Simulation summary

HISS run on alpha-aluminum(III) oxide, interstitial Al (Al_i), net magnetization 0 μB (q = -1), 1 μB (q = -2), metastable geometry for q = -1 (remark: a lower electronic state was found; from an extrapolated curve; such values missed their lab check) finished: relaxation energy (charge -2, from the geometry of charge -1) = 2.76 eV, Huang Rhys factor (charge -2, from the geometry of charge -1) = 49
r2SCAN molecular dynamics run on α-quartz SiO2(0001) with 9.7 geminal silanols per nm², then modified (added HF: 0.7 per nm²), recoil ejection of H2O from the surface, kick along the outward normal to the group H2O as a whole, which has no covalent bonds to the surface and whose O lies 0.68 Å below the highest atom, 1.44 nm² cell at 0 K, one trajectory after a recoil of 0.7894 eV (remark: may be off, as the trajectory didn't conserve energy well) finished: kinetic energy of the H2O along the normal (at 17.8 fs) = 0.69 eV, kinetic energy of the H2O along the normal (at 37.3 fs) = 0.52 eV, kinetic energy of the H2O along the normal (at 61.3 fs) = 0.36 eV, kinetic energy of the H2O along the normal (at 88.3 fs) = 0.25 eV
PBEsol on r2SCAN+rVV10 geometries run on perovskite polymorph of GdScO3, (110)-oriented film under -2% biaxial strain, Pnma phase, pseudocubic axes with a ≤ b (remark: this method missed its lab check) finished: optical permittivity along a = 4.95, optical permittivity along b = 4.95, optical permittivity along c = 4.67
r2SCAN-D4//ωB97X-D3(BJ) run on Ir(Me-amd)(CO)2(g) + NH2(g) → Ir(CH3NC(CH2)NCH3)(CO)2(g) + NH3(g), Me-amd: N,N'-dimethylacetamidinate (remark: the same calculation in ωB97M-V missed its lab check on transition metals' reaction enthalpies) finished: reaction enthalpy at 298 K = -55.4 kJ/mol
optB86b-vdW on r2SCAN geometries run on cubic trimolybdenum silicide [Pm-3n], solute Cd atoms, chemical potentials bounded by the elemental phases or spontaneous vacancy formation, competing compounds not considered (remark: not checked against measurements; this route is in doubt) finished: equilibrium activation energy of diffusion as an interstitial, from its most stable site (Mo-rich) = 8.57 eV, equilibrium activation energy of diffusion as an interstitial, from its most stable site (Si-rich) = 7.35 eV
DD-RSH-CAM run on zircon (ZrSiO4), substitutional Bi on the Si site (Bi_Si) (remark: spin-orbit coupling matters here, and is left out; this method missed its lab check) finished: transition level above valence band (+1/0) = 3.69 eV, transition level below conduction band (+1/0) = 4.31 eV, transition level above valence band (0/-1) = 3.99 eV, transition level below conduction band (0/-1) = 4.01 eV
r2SCAN run on monoclinic HfO2 [P21/c], Ba on Hf's site next to Ta on Hf's site, net spin 1 μB at charge -2 and 2 μB at charge -3 (remark: the spin is unsure; the pair isn't bound at some charges; one charge would lose its carrier to a band; the host also self-traps holes; such values missed their lab check) finished: emission width at 0 K (hole capture at charge -3) = 0.47 eV
r2SCAN run on quartz-type germanium(IV) oxide, substitutional Hf on the Ge site complexed with the H interstitial (Hf_Ge–H_i), charge +1, C1 symmetry, atom: the defect's H, with 1 O as neighbours finished: distance H···O (to the nearest acceptor that the O-H faces) = 1.62 Å, distance O···O (to the nearest acceptor that the O-H faces) = 2.62 Å, angle O-H···O (to the nearest acceptor that the O-H faces) = 170 degrees
PBEsol run on clean Si(001)-2×1, band of the antisymmetric stretch of H bonded to Si and Sn (one mode per cell) at the reacting site after the step SnH4(g) → SnH3* + H* (at neighbouring atoms of two dimers in one row (bare Si and bare Ge)), 2.4 nm² cell (remark: not checked against measurements; the product may have lower forms; rough, from few k-points) finished: infrared intensity (per cell, summed over both in-plane directions) = 5700 km/mol
RPBE//r2SCAN+rVV10 run on otherwise clean GaAs(001)-β2(2×4) surface, reaction AsH2C(CH3)3(g) + CH3* → AsHC(CH3)3* + CH4(g) (exchange with a surface group; the molecule's H atom bonds to the surface group's C atom, and the rest of the molecule stays on the surface) at a surface Ga atom at the trench's edge, neighbouring As atom carrying H, lateral cell area 2.55 nm² (remark: not checked against measurements) finished: activation barrier (from the adsorbed state) = 1.40 eV, transition-state energy (relative to the separated reactants) = 1.42 eV, reverse barrier (from the adsorbed products) = 1.19 eV
optB88-vdW//rev-vdW-DF2 run on reaction Ru(acac)2(CO)2* → Ru(acac)2(CO)* + CO* on Al/Ru-terminated RuAl(110), acac: acetylacetonate (remark: this method puts whole depositions too far uphill) finished: reaction energy (each species adsorbed separately) = -1.36 eV
RPBE ΔSCF on r2SCAN+rVV10 geometries run on bare Cu(111), Al atom (bonded to 3 O, and to Cu of the surface) of intact adsorbed Al(OMe)3, coverage 1.14 per nm² (remark: not checked against measurements) finished: core-level Al 2p3/2 binding-energy shift (relative to Al bonded to 3 O in gaseous Al(OMe)3, after adding the adsorbate-free surface's work function) = -2.52 eV
PW6B95-D3(BJ)//ωB97X-D3(BJ) run on the gas-phase ligand exchange Rh(EtCp)(CO)2 + AlH3 → RhH(CO)2 + AlH2(EtCp) (remark: not checked against measurements) finished: transition-state enthalpy at 298 K (relative to the separated reactants, singlet path, step 2 of 2) = -38.7 kJ/mol
harmonic transition-state theory on optB88-vdW//rev-vdW-DF2 run on the reaction MoH2Cp2* → MoH2(cyclo[CCHCHCHCH])(Cp)* + H* on Mo(110) precovered with 11.4 O per nm², 1.75 nm² cell (remark: the same calculation in rev-vdW-DF2 missed its lab check on clean surfaces' barriers; the layer has a lower arrangement that the search missed; the barrier may be far too high, as the path may not begin at the reactant's lowest pose; may be too fast, as any rise to the separated fragments isn't counted) finished: log10 of the reaction probability per collision from the gas (300 °C, if the layer doesn't block it) = 0.0
r2SCAN+rVV10 run on an adatom of F on the S face on free-standing monolayer WSSe (Janus 2H) (remark: such values missed their lab check) finished: transition level above valence band (+1/0) = 0.52 eV, transition level below conduction band (+1/0) = 1.33 eV, transition level relative to the vacuum level (+1/0) = -5.14 eV, transition level above valence band (0/-1) = 1.14 eV, transition level below conduction band (0/-1) = 0.71 eV, transition level relative to the vacuum level (0/-1) = -4.53 eV
r2SCAN+rVV10//rev-vdW-DF2 run on atomic Co adsorbed on Al/Co-terminated CoAl(110) precovered with 4.4 AlCl per nm², periodic surface cell of 0.91 square nanometres (remark: the same calculation in rev-vdW-DF2 missed its lab check on clean surfaces; the energy of spin polarization is rev-vdW-DF2's; the slab's lower magnetic state isn't used) finished: formation energy (against Co(s)) = 0.86 eV